Calculations on BiBa4AsO (I4mm) with r2SCAN+rVV10 yield an electron DOS effective mass of 0.32 mₑ, an electron effective density of states (Nc) at 300 K of 4.6e+18 cm^-3, an energy separation between the two lowest conduction bands of 0.34 eV, an effective mass (holes) of 0.36 mₑ, a hole density-of-states effective mass of 0.84 mₑ and an effective density of states in the valence band at 300 K of 1.9e+19 cm^-3. With r2SCAN meta-GGA, we obtain for HoPmO2Te (P21/m) an electron DOS effective mass of 1.0 mₑ, an electron effective density of states (Nc) at 300 K of 2.7e+19 cm^-3, an energy separation between the two lowest conduction bands of 0.00 eV, an effective mass (holes) of 0.61 mₑ, a hole density-of-states effective mass of 2.2 mₑ and an effective density of states in the valence band at 300 K of 8e+19 cm^-3. With r2SCAN meta-GGA, we obtain for MnRaH9 (P63/mmc) an electron DOS effective mass of 1.5 mₑ, an electron effective density of states (Nc) at 300 K of 4.6e+19 cm^-3, an energy separation between the two lowest conduction bands of 0.97 eV, an effective mass (holes) of 8.5 mₑ, a hole density-of-states effective mass of 21 mₑ and an effective density of states in the valence band at 300 K of 2.4e+21 cm^-3. Calculations on FeCoNa2F8 (Cmmm) with r2SCAN+U yield an electron DOS effective mass of 20 mₑ, an electron effective density of states (Nc) at 300 K of 2.3e+21 cm^-3, an energy separation to the next conduction band of the same spin of 0.18 eV, an E_CBM(opposite spin) − E_CBM of 1.32 eV, an effective mass (holes) of 4.8 mₑ and a hole density-of-states effective mass of 6.7 mₑ.